DFT results

| formula | space group | functional | result |
|---|---|---|---|
| InGaN2 | Pna21 | r²SCAN, harmonic | lowest Γ-point optical phonon frequency (r2SCAN, negative if imaginary) 102 cm⁻¹; highest zone-centre mode frequency from r²SCAN, neglecting LO–TO splitting 666 cm⁻¹; lowest r2SCAN vibrational frequency among modes that double the unit cell (negative for an imaginary mode) 77 cm⁻¹; r2SCAN imaginary soft-mode frequency (most negative value, 0 if none) 0 cm⁻¹; phonon cutoff frequency from r2SCAN 681 cm⁻¹; mean vibrational frequency from the r²SCAN functional 375 cm⁻¹ |
| NaBiSe2 | R-3m | r²SCAN+rVV10, harmonic | lowest Γ-point optical phonon frequency (r2SCAN, negative if imaginary) 70 cm⁻¹; highest zone-centre mode frequency from r²SCAN, neglecting LO–TO splitting 173 cm⁻¹; lowest r2SCAN vibrational frequency among modes that double the unit cell (negative for an imaginary mode) 32 cm⁻¹; r2SCAN imaginary soft-mode frequency (most negative value, 0 if none) 0 cm⁻¹; phonon cutoff frequency from r2SCAN 206 cm⁻¹; mean vibrational frequency from the r²SCAN functional 113 cm⁻¹ |
| TaGe2 | Pnma | r²SCAN, harmonic | lowest Γ-point optical phonon frequency (r2SCAN, negative if imaginary) 82 cm⁻¹; highest zone-centre mode frequency from r²SCAN, neglecting LO–TO splitting 248 cm⁻¹; lowest r2SCAN vibrational frequency among modes that double the unit cell (negative for an imaginary mode) 51 cm⁻¹; r2SCAN imaginary soft-mode frequency (most negative value, 0 if none) 0 cm⁻¹; phonon cutoff frequency from r2SCAN 251 cm⁻¹; mean vibrational frequency from the r²SCAN functional 164 cm⁻¹ |
| Sr23Ca8CrO32 | P4/mmm | harmonic phonons (r²SCAN, with PBEsol+U's Born charges) | lowest Γ-point optical phonon frequency (r2SCAN, negative if imaginary) 69 cm⁻¹; highest zone-centre mode frequency from r²SCAN, neglecting LO–TO splitting 469 cm⁻¹; lowest r2SCAN vibrational frequency among modes that double the unit cell (negative for an imaginary mode) -40 cm⁻¹; r2SCAN imaginary soft-mode frequency (most negative value, 0 if none) -40 cm⁻¹; phonon cutoff frequency from r2SCAN 495 cm⁻¹ |
| Cu6InO8 | Fm-3m | r²SCAN, harmonic | lowest Γ-point optical phonon frequency (r2SCAN, negative if imaginary) 122 cm⁻¹; highest zone-centre mode frequency from r²SCAN, neglecting LO–TO splitting 591 cm⁻¹; lowest r2SCAN vibrational frequency among modes that double the unit cell (negative for an imaginary mode) 71 cm⁻¹; r2SCAN imaginary soft-mode frequency (most negative value, 0 if none) 0 cm⁻¹; phonon cutoff frequency from r2SCAN 591 cm⁻¹; mean vibrational frequency from the r²SCAN functional 344 cm⁻¹ |
| PbGa4O7 | C2/c | r²SCAN, harmonic | lowest Γ-point optical phonon frequency (r2SCAN, negative if imaginary) 50 cm⁻¹; highest zone-centre mode frequency from r²SCAN, neglecting LO–TO splitting 818 cm⁻¹; lowest r2SCAN vibrational frequency among modes that double the unit cell (negative for an imaginary mode) 17 cm⁻¹; r2SCAN imaginary soft-mode frequency (most negative value, 0 if none) 0 cm⁻¹; phonon cutoff frequency from r2SCAN 834 cm⁻¹; mean vibrational frequency from the r²SCAN functional 352 cm⁻¹ |
| La2TaN3 | Immm | r²SCAN, harmonic | lowest Γ-point optical phonon frequency (r2SCAN, negative if imaginary) 100 cm⁻¹; highest zone-centre mode frequency from r²SCAN, neglecting LO–TO splitting 634 cm⁻¹; lowest r2SCAN vibrational frequency among modes that double the unit cell (negative for an imaginary mode) -42 cm⁻¹; r2SCAN imaginary soft-mode frequency (most negative value, 0 if none) -42 cm⁻¹; phonon cutoff frequency from r2SCAN 827 cm⁻¹ |
| CsPt | P6_3/mmc | r²SCAN, harmonic | lowest Γ-point optical phonon frequency (r2SCAN, negative if imaginary) 14 cm⁻¹; highest zone-centre mode frequency from r²SCAN, neglecting LO–TO splitting 245 cm⁻¹; lowest r2SCAN vibrational frequency among modes that double the unit cell (negative for an imaginary mode) 10 cm⁻¹; r2SCAN imaginary soft-mode frequency (most negative value, 0 if none) 0 cm⁻¹; phonon cutoff frequency from r2SCAN 245 cm⁻¹; mean vibrational frequency from the r²SCAN functional 69 cm⁻¹ |
| CuCd2InSe4 | I-42m | r²SCAN, harmonic | lowest Γ-point optical phonon frequency (r2SCAN, negative if imaginary) 49 cm⁻¹; highest zone-centre mode frequency from r²SCAN, neglecting LO–TO splitting 199 cm⁻¹; lowest r2SCAN vibrational frequency among modes that double the unit cell (negative for an imaginary mode) 35 cm⁻¹; r2SCAN imaginary soft-mode frequency (most negative value, 0 if none) 0 cm⁻¹; phonon cutoff frequency from r2SCAN 211 cm⁻¹; mean vibrational frequency from the r²SCAN functional 128 cm⁻¹ |
| Ca2Mn2As2O | C2/m | harmonic phonons (r²SCAN, with PBEsol+U's Born charges) | lowest Γ-point optical phonon frequency (r2SCAN, negative if imaginary) 87 cm⁻¹; highest zone-centre mode frequency from r²SCAN, neglecting LO–TO splitting 557 cm⁻¹; lowest r2SCAN vibrational frequency among modes that double the unit cell (negative for an imaginary mode) 32 cm⁻¹; r2SCAN imaginary soft-mode frequency (most negative value, 0 if none) 0 cm⁻¹; phonon cutoff frequency from r2SCAN 607 cm⁻¹; mean vibrational frequency from the r²SCAN functional 183 cm⁻¹ |
| TiNb4C4 | C2/m | r²SCAN, harmonic | lowest Γ-point optical phonon frequency (r2SCAN, negative if imaginary) 171 cm⁻¹; highest zone-centre mode frequency from r²SCAN, neglecting LO–TO splitting 701 cm⁻¹; lowest r2SCAN vibrational frequency among modes that double the unit cell (negative for an imaginary mode) 95 cm⁻¹; r2SCAN imaginary soft-mode frequency (most negative value, 0 if none) 0 cm⁻¹; phonon cutoff frequency from r2SCAN 701 cm⁻¹; mean vibrational frequency from the r²SCAN functional 397 cm⁻¹ |
| grattarolaite (Fe3O3(PO4)) | - | harmonic phonons (r²SCAN, with PBEsol+U's Born charges) | lowest Γ-point optical phonon frequency (r2SCAN, negative if imaginary) 48 cm⁻¹; highest zone-centre mode frequency from r²SCAN, neglecting LO–TO splitting 1069 cm⁻¹; lowest r2SCAN vibrational frequency among modes that double the unit cell (negative for an imaginary mode) 64 cm⁻¹; r2SCAN imaginary soft-mode frequency (most negative value, 0 if none) 0 cm⁻¹; phonon cutoff frequency from r2SCAN 1133 cm⁻¹; mean vibrational frequency from the r²SCAN functional 427 cm⁻¹ |
| FePd2Au | P4/mmm | r²SCAN, harmonic | lowest Γ-point optical phonon frequency (r2SCAN, negative if imaginary) 88 cm⁻¹; highest zone-centre mode frequency from r²SCAN, neglecting LO–TO splitting 233 cm⁻¹; lowest r2SCAN vibrational frequency among modes that double the unit cell (negative for an imaginary mode) 51 cm⁻¹; r2SCAN imaginary soft-mode frequency (most negative value, 0 if none) 0 cm⁻¹; phonon cutoff frequency from r2SCAN 256 cm⁻¹; mean vibrational frequency from the r²SCAN functional 137 cm⁻¹ |
| Ti3VC4 | Cmmm | r²SCAN, harmonic | lowest Γ-point optical phonon frequency (r2SCAN, negative if imaginary) 197 cm⁻¹; highest zone-centre mode frequency from r²SCAN, neglecting LO–TO splitting 766 cm⁻¹; lowest r2SCAN vibrational frequency among modes that double the unit cell (negative for an imaginary mode) 121 cm⁻¹; r2SCAN imaginary soft-mode frequency (most negative value, 0 if none) 0 cm⁻¹; phonon cutoff frequency from r2SCAN 766 cm⁻¹; mean vibrational frequency from the r²SCAN functional 443 cm⁻¹ |
| Nb3NiSi3 | C2/m | r²SCAN, harmonic | lowest Γ-point optical phonon frequency (r2SCAN, negative if imaginary) 102 cm⁻¹; highest zone-centre mode frequency from r²SCAN, neglecting LO–TO splitting 481 cm⁻¹; lowest r2SCAN vibrational frequency among modes that double the unit cell (negative for an imaginary mode) 50 cm⁻¹; r2SCAN imaginary soft-mode frequency (most negative value, 0 if none) 0 cm⁻¹; phonon cutoff frequency from r2SCAN 484 cm⁻¹; mean vibrational frequency from the r²SCAN functional 262 cm⁻¹ |
| LaTa2O6 | C2/m | r²SCAN, harmonic | lowest Γ-point optical phonon frequency (r2SCAN, negative if imaginary) 77 cm⁻¹; highest zone-centre mode frequency from r²SCAN, neglecting LO–TO splitting 785 cm⁻¹; lowest r2SCAN vibrational frequency among modes that double the unit cell (negative for an imaginary mode) -256 cm⁻¹; r2SCAN imaginary soft-mode frequency (most negative value, 0 if none) -256 cm⁻¹; phonon cutoff frequency from r2SCAN 790 cm⁻¹ |